one-shot HSE06 on r²SCAN+rVV10 orbitals and geometries run on free-standing (001) slab of monoclinic (P21/c) ZrO2 with 6 cation layers, 2 × 1 lateral supercell, no passivation, Gd_Zr ×2 and V_O ×1 per 54 Å² cell, dopants in the mid-slab layers (remark: not checked against measurements; includes the doped film's leaving its phase) finished: energy of solution of bixbyite Gd2O3 with formation of monoclinic ZrO2 = 0.187 eV per Gd